First-principles data

According to r2SCAN on HSE06 geometries, Cd_Ge in diamond-cubic germanium (at the measured lattice, charge -1, spin 1/2, about Cs symmetry, nucleus: Ge with 4 Ge at 2.44 to 2.45 Å, 3.92 Å from the atom with the most spin) (remark: probably depends on the cell's size; sensitive to the k-mesh; the isotropic part lacks core polarization) has an isotropic ⁷³Ge hyperfine constant of -4.28 MHz and an anisotropic ⁷³Ge hyperfine coupling constant b (A∥ = a + 2b) of -1.58 MHz. At the hybrid DFT (HSE06) level, the V_Ge-Sb_Ge associate in rutile germanium dioxide in P4_2/mnm, tetragonal (charge -2, spin 1/2, about C1 symmetry, nucleus: Ge with 6 O at 1.74 to 1.96 Å, 1.91 Å from the atom with the most spin) (remark: the isotropic part lacks core polarization) shows an isotropic ⁷³Ge hyperfine constant of 10.8 MHz and an anisotropic ⁷³Ge hyperfine coupling constant b (A∥ = a + 2b) of 0.26 MHz. At the DD-PBE0 on HSE06 geometries level, a vanadium interstitial defect in zinc-blende SiGe in F-43m, cubic (an ordered alloy, charge +1, spin 2, about Td symmetry, nucleus: Ge with 4 Si at 2.40 to 2.46 Å and 1 V at 2.81 Å, 2.81 Å from the atom with the most spin, mean of 6 alike) (remark: the ground state is unsure; a mean over unlike nuclei or directions; the isotropic part lacks core polarization) shows an isotropic ⁷³Ge hyperfine constant of 1.24 MHz and an anisotropic ⁷³Ge hyperfine coupling constant b (A∥ = a + 2b) of -1.01 MHz.